Li2ThBi2 (P-3m1), at 1 GPa | DFT-HSE06 | relative volume change -2.361 %
strontium ruthenium oxide (SrRuO3) (P63mc), 10 GPa | DFT-r2SCAN | relative volume change -10.04 %
Hf3Mo2Se9Te (P3m1), 2 GPa | r2SCAN+rVV10 | relative volume change -4.784 %
scandium ruthenium selenide (Sc6RuSe2) (P-62m), 6 GPa | DFT-r2SCAN | relative volume change -6.205 %
BaBe2ZnB2O6F2 (P-3), at 2 GPa | DFT-HSE06 | relative volume change -2.261 %
FeMnPt3Ni (P4mm), at 6 GPa | DFT-PBEsol (remark: not the ground state) | relative volume change -3.765 %
Cd6S5Se (R3m), 2 GPa | DFT-r2SCAN | relative volume change -3.086 %
C14 TiCr2 (P63/mmc), 6 GPa | DFT-r2SCAN | relative volume change -2.649 %
hematite (Fe2O3), 5 GPa | DFT-r2SCAN (remark: doubtful: the run may have ended in a false, metastable or unconverged electronic or spin state) | relative volume change -17.04 %
Xe (P63/mmc), at 3 GPa | HSE06+D3 | relative volume change -37.13 %
21R-SiC (R3m), 2 GPa | DFT-r2SCAN | relative volume change -0.861 %
Ti3Mo2C2N3 (R3m), 16 GPa | DFT-r2SCAN | relative volume change -4.686 %
magnesium lanthanum tantalum oxide (Mg2LaTaO6) (R-3), 7.5 GPa | DFT-r2SCAN | relative volume change -4.153 %
CoPd4Zn intermetallic (P4/mmm), 6 GPa | DFT-PBEsol | relative volume change -2.851 %
barium aluminum zirconium oxide (BaAl2ZrO6) (P4/mmm), 5 GPa | DFT-r2SCAN | relative volume change -2.263 %
Fe3CoPdMn intermetallic (P3m1), 10 GPa | DFT-r2SCAN | relative volume change -5.699 %